Within DFT-HSE06, a vacancy of Al next to a vacancy of O in theta-Al2O3 (C2/m) (charge +1, spin 1, on the Al site with 4 O at a mean 1.77 Å and the O site with 3 Al at a mean 1.83 Å, about C1 symmetry, nucleus: Al with 4 O at 1.76 to 1.79 Å, 6.04 Å from the atom with the most spin) (remark: the isotropic part lacks core polarization) is found to have an a_iso(²⁷Al) of -7.83 MHz and a ²⁷Al dipolar hyperfine coupling b (A_∥ = a_iso + 2b) of 0.42 MHz.

As on N's site in wurtzite AlN (P63mc) (charge +1, spin 1/2, about C3v symmetry, nucleus: Al with 3 N at 1.85 to 1.88 Å and 1 As at 2.27 Å, 2.27 Å from the atom with the most spin, mean of 3 alike) was studied in r2SCAN on HSE06 geometries (remark: the isotropic part lacks core polarization), where its a_iso(²⁷Al) equals -10.9 MHz and its ²⁷Al dipolar hyperfine coupling b (A_∥ = a_iso + 2b) equals 1.56 MHz.